First-principles data

According to r²SCAN+U, Ce4CI2BrCl2 (space group C2/m) has a magnitude of the spin contribution to the cerium magnetic moment in the presence of SOC of 1.01 μB and a total spin mag. moment incl. SO coupling of 0.00 μB per formula unit.
According to r2SCAN, TlPb2OsO6 (space group P21/c) has a magnitude of the spin contribution to the osmium magnetic moment in the presence of SOC of 0.42 μB and a total spin mag. moment incl. SO coupling of 0.88 μB per formula unit.
According to r2SCAN, GdPt2Ge2 (space group P4/nmm) has a magnitude of the spin contribution to the gadolinium magnetic moment in the presence of SOC of 7.07 μB.
According to r2SCAN, Sc5HfAl2 (space group Pbam) has a magnitude of the spin contribution to the scandium magnetic moment in the presence of SOC of 0.41 μB, a magnitude of the spin contribution to the hafnium magnetic moment in the presence of SOC of 0.47 μB and a total spin mag. moment incl. SO coupling of 3.54 μB per formula unit.
At the r²SCAN+rVV10 level, CsZnUTe3 (space group Cmcm) shows a magnitude of the spin contribution to the uranium magnetic moment in the presence of SOC of 2.68 μB and a total spin mag. moment incl. SO coupling of 2.89 μB per formula unit.
At the r2SCAN level, NbV6W2 (space group P-1) shows a magnitude of the spin contribution to the vanadium magnetic moment in the presence of SOC of 0.71 μB.
According to r2SCAN, Cs2RbNpF8 (space group I-4m2) has a magnitude of the spin contribution to the neptunium magnetic moment in the presence of SOC of 1.68 μB and a total spin mag. moment incl. SO coupling of 1.88 μB per formula unit.
At the r2SCAN level, Co2AuAl3 (space group P4/mmm) shows a magnitude of the spin contribution to the cobalt magnetic moment in the presence of SOC of 0.91 μB and a total spin mag. moment incl. SO coupling of 1.49 μB per formula unit.
According to r²SCAN+U, CsNpF4 (space group Pnma) has a magnitude of the spin contribution to the neptunium magnetic moment in the presence of SOC of 3.31 μB.
At the r²SCAN+rVV10 level, PbIrF7 (space group P-1) shows a magnitude of the spin contribution to the iridium magnetic moment in the presence of SOC of 0.77 μB.
At the r2SCAN level, Cs2Pu3O8(TeO3)2 (space group P-1) shows a magnitude of the spin contribution to the plutonium magnetic moment in the presence of SOC of 1.53 μB and a total spin mag. moment incl. SO coupling of 1.88 μB per formula unit.
At the r²SCAN+U level, CdCoTeO6 (space group P-31c) shows a magnitude of the spin contribution to the cobalt magnetic moment in the presence of SOC of 1.01 μB.